Compound; Space group; Functional; Compression modulus [GPa]; measured
Ag-Cu-Co-Bi compound AgCu₃Co₂Bi₂; R3m; MACE-MPA-0 (machine-learned potential); 64; -
wurtzite BP; P63mc; MACE-MPA-0 (machine-learned potential); 146; BP (F-43m): bulk modulus = 175 GPa (polycrystal, 298 K)
Sc₂O₂Te; I4/mmm; DFT (PBE); 90; -
ordered InP₀.₅As₀.₅; P4̄m2; PET-MAD-S 1.6 (machine-learned potential); 60; -